First-principles data

1. (2×1)-reconstructed Si(100) surface with each dimer atom capped by a single Br, etch step (*Si)2(*SiBr)SiBr + HCl(g) → (*Si)2SiBrCl + *SiHBr (HCl breaking the Si-Si dimer bond), 1.18 nm² supercell: r2SCAN+rVV10 out-of-plane dipole change per cell at the transition state (relative to the surface before reaction, positive outwards) -0.12 e Å, Hirshfeld partial charge on the reacting chlorine in the transition state -0.20 e, Hirshfeld partial charge on the reacting hydrogen in the transition state -0.05 e, shift in the cell's outward dipole moment in the adsorbed-product state, referenced to the surface before the step 0.00 e Å
2. (0001)-oriented β-Si3N4 covered by NH2 and NH species at respective areal densities of 6.0 and 6.0 per nm², etch step (*N)2(*NH)Si(OH) + HF(g) + H2O(g) → (*N)2(*NH)SiF + H2O(g) + H2O(g) (HF replacing OH, with H2O as the proton's relay), 1.50 nm² supercell: r2SCAN+rVV10 shift in the out-of-plane dipole per cell relative to the pre-step surface (positive toward vacuum, after reaction and loss of any volatile product) 0.06 e Å
3. α-cristobalite SiO2(101) surface with 4.9 single silanols/nm², etch step (*O)SnF3 + HCl(g) → *OH + SnClF3(g) (HCl breaking the last Sn-O back bond; once the site has reacted with 2 HF; Sn in place of the reacting Si atom; the site also has a dative bond to *OH), 1.63 nm² supercell: r2SCAN+rVV10 shift in the out-of-plane dipole per cell relative to the pre-step surface (positive toward vacuum, after reaction and loss of any volatile product) 0.63 e Å
4. otherwise saturated H/Si(001)-(2×1) surface, reaction F* + H* → HF(g) (recombinative desorption) at the two atoms of one dimer (Si-F and Ge-H), 2.36 nm² surface cell: r2SCAN+rVV10 surface-normal dipole of the simulation cell at the TS minus that of the surface before reaction (positive outwards) 0.12 e Å, q_Hirshfeld(reacting Si) at the TS 0.13 e, q_Hirshfeld(reacting Ge) at the TS -0.10 e, q_Hirshfeld(reacting F) at the TS -0.09 e, q_Hirshfeld(reacting H) at the TS 0.11 e, difference in surface-normal dipole per cell, reacted surface without any gaseous product minus the step's starting surface (positive towards the vacuum) 0.06 e Å
5. Ge(100)-(2×1), with one H on each dimer atom, etch step (*Ge)2(*GeH)GeH + HBr(g) → (*Ge)2(*GeH)GeBr + H2(g) (HBr replacing H), 1.28 nm² cell: r2SCAN+rVV10 out-of-plane dipole change per cell at the transition state (relative to the surface before reaction, positive outwards) -0.49 e Å, Hirshfeld partial charge on the reacting germanium in the transition state 0.16 e, Hirshfeld partial charge on the reacting bromine in the transition state -0.28 e, shift in the out-of-plane dipole per cell relative to the pre-step surface (positive toward vacuum, after reaction and loss of any volatile product) -0.21 e Å
6. AlN(0001) face with θ_OH = 3/4 and θ_H2O = 1/4 on the topmost Al sites, etch step *Al + *OH + HF(g) + H2O(g) → *Al-F + H2O(g) + H2O(g) (HF turning OH into H2O, with H2O as the proton's relay), 1.00 nm² supercell: r2SCAN+rVV10 (remark: other bonds change too; the polar slab has an unscreened field; the surface is metastable, as it has a lower form) shift in the out-of-plane dipole per cell relative to the pre-step surface (positive toward vacuum, after reaction and loss of any volatile product) -0.08 e Å